Computed values

At the r2SCAN meta-GGA level, Zn$_5$Ir$_6$Ge (space group No. 65) shows a density of states within about 0.4 eV of the Fermi level of 0.423 states/eV per atom.

At the r2SCAN meta-GGA level, a bromine substitutional on boron in AlB2-type niobium diboride (space group No. 191) (25% Br) shows a density of states within about 0.4 eV of the Fermi level of 0.482 states/eV per atom.

At the rVV10 level, V$_2$Hf$_3$Se$_9$Te (space group No. 156) shows a density of states within about 0.4 eV of the Fermi level of 0.433 states/eV per atom, a spin polarisation near the Fermi level of 64.36 % and a largest spin moment on one atom of 1.333 μB.

According to DFT (PBEsol), a phosphorus substitutional on boron in Ni$_4$LaB (space group No. 162) (1 in 6) has a density of states within about 0.4 eV of the Fermi level of 0.579 states/eV per atom.

According to HISS, 1T-titanium ditelluride (space group No. 164) has a density of states within about 0.4 eV of the Fermi level of 0.234 states/eV per atom.

At the DFT-LDA level, CdCu$_2$SiTe$_4$ (space group No. 39) shows a density of states within about 0.4 eV of the Fermi level of 0.267 states/eV per atom.

According to SCAN+rVV10, a neutral niobium self-interstitial in NbLaSi$_3$ (space group No. 194) (30-atom cell) has a density of states within about 0.4 eV of the Fermi level of 0.394 states/eV per atom.

At the DFT (PBEsol) level, neutral carbon at an interstitial site in BiZnBaSb (space group No. 12) (32-atom cell) shows a density of states within about 0.4 eV of the Fermi level of 0.257 states/eV per atom.